First-principles data

PBEsol on r2SCAN geometries gives Pd on Ti's site in amorphous Ti35Al15N50 (mean over sites) (remark: not checked against measurements; a learned potential made the glass; some hops differ from the host atom's; only 1 site gave a value; sites were chosen for an easy hop of the host's atom) a solute–vacancy binding energy for an adjacent Ti vacancy (positive = attraction) of -0.26 eV and a ΔE<sub>a</sub> vs Ti self-diffusion, vacancy hop (barrier difference − binding) of 0.09 eV.
DFT-r2SCAN predicts that substitutional Li on the Ti site in amorphous Ti<sub>42</sub>Si<sub>8</sub>N<sub>50</sub> (mean across local environments, one per site) (remark: not checked against measurements; a learned potential made the glass; some hops differ from the host atom's; only 2 sites gave a value; sites were chosen for an easy hop of the host's atom) has a solute–vacancy binding energy for an adjacent Ti vacancy (positive = attraction) of 0.07 eV and a ΔE<sub>a</sub> vs Ti self-diffusion, vacancy hop (barrier difference − binding) of -1.04 eV.